Calculations on an O atom (bonded to 1 Ga and 3 Zn; to 1 Ga and 2 Zn without the defect; 2.76 Å from the defect) at an O vacancy with one H 3.9 Å away (charge -1; as H on metal; the missing O was bonded to 3 Ga; the metals nearest to the vacant site are Ga at 1.3 Å, Ga at 1.5 Å, Zn at 1.8 Å, Zn at 3.2 Å and Zn at 3.3 Å) in amorphous Ga-Zn mixed oxide with a molar Ga-to-Zn ratio of 1:1 with DFT-r2SCAN (remark: such values missed their lab check; a learned potential made the glass; metals trap two of the electrons) yield a nuclear quadrupole coupling constant C_Q of ¹⁷O of 4.23 MHz and an asymmetry η_Q of the quadrupole coupling tensor of 0.30.
Calculations on Ge on Ga's site next to Li on Ga's site in wurtzite GaN (P63mc) (charge 0, spin 1/2, about Cs symmetry, nucleus: Ga with 4 N at 1.93 to 1.96 Å, 1.94 Å from the atom with the most spin, mean of 2 alike) with DD-PBE0 on HSE06 geometries (remark: the isotropic part lacks core polarization) yield a ⁶⁹Ga isotropic hyperfine coupling of -89.5 MHz and a ⁶⁹Ga anisotropic hyperfine parameter b (A∥ = a + 2b) of 0.71 MHz.